compound, symmetry, system, theory, theoretical VBM–CBM gap [eV]
zinc-blende GeC, No. 216, -0.75% equibiaxial strain in (110), HSE06@PBE, 2.33